Simulation summary

When monoclinic Hf4NSe5 (space group C2/m, no. 12) is calculated with r2SCAN, the L* is 71, the colour parameter a* is -3, the color parameter b* is 2 and the chroma (C*ab) is 4. When LuSI (space group Pmmn) is calculated with r²SCAN+rVV10, the average Bader charge of Lu is 1.97 e, the average Bader charge of S is -1.34 e and the average Bader charge of I is -0.64 e. When Y3Ti2Al9 (space group Immm) is calculated with r2SCAN, the ΔEf is -0.45 eV/atom. When NaZnCrCl6 (space group P-31c) is calculated with r²SCAN+U, the electron effective mass mn* (density of states) is 15 m0, the 300 K effective density of conduction-band states NC is 1.5e+21 cm⁻³, the E(next same-spin CB) − E(lowest CB) is 0.00 eV, the effective mass of a hole (m*h) is 5.6 m0, the hole DOS mass mdh is 5.2 m0 and the hole effective density of states (Nv) at room temperature is 3e+20 cm⁻³.